gaseous Zr(SH)3, name: tris(sulfanyl)zirconium; binary-encounter-Bethe (BEB) theory on G0W0 levels//ωB97X-D3(BJ) (remark: not checked against measurements); total ionization cross section at an incident electron energy of 8 eV 0.0688 Å²; total ionization cross section at an incident electron energy of 10 eV 0.352 Å²; total ionization cross section at an incident electron energy of 12 eV 1.87 Å²; total ionization cross section at an incident electron energy of 15 eV 4.89 Å²; total ionization cross section at an incident electron energy of 20 eV 9.38 Å²; total ionization cross section at an incident electron energy of 30 eV 14.6 Å²